At the PBEsol level, Mg2SeTe in R-3m, #166 shows a bulk modulus of 57 GPa. According to PBEsol, MgNbNi2 in P4/mmm has a bulk modulus of 132 GPa. According to HSE06, Mo4C2SiGe in P-6m2, #187 has a bulk modulus of 245 GPa. According to PBEsol, Be3Cd2S3Se2 in Imm2, #44 has a bulk modulus of 74 GPa.